DFT results

hydroxylated wurtzite ZnO(10-10) (OH_t 3.0 nm⁻², OH_br 3.0 nm⁻², H2O 3.0 nm⁻²), surface Zn atom (bonded to 4 O, and to O of the adsorbate; 1.4 Å below the adsorbate-free surface's top heavy atom) beside reacted acetic acid (split into C2H3O2 (on Zn) and H (on O)), θ = 0.75 nm⁻²; r²SCAN ΔSCF on r²SCAN+rVV10 geometries (remark: other products may be lower); Zn 2p3/2 binding energy shift relative to the substrate peak: 0.43 eV; initial-state contribution to the Zn 2p3/2 core-level shift relative to the substrate peak: -0.03 eV; final-state term of ΔE_B(Zn 2p3/2) relative to the substrate peak: 0.46 eV